{"compound": "LiNaB₂O₄", "space_group": "I-4", "system": "ordered I-4 structure with 33% unlike-atom pairs", "method": "MACE-MPA-0 (machine-learned potential)", "configurational energy relative to the ordered I-4 structure containing 100% unlike pairs [meV per atom]": -1.198}
{"compound": "InTlTe₅", "space_group": "C2", "method": "PBE0", "remark": "doubtful: it includes the strain energy of another functional's geometry", "configurational energy relative to the ordered I-4 structure containing 100% unlike pairs [meV per atom]": 0.351}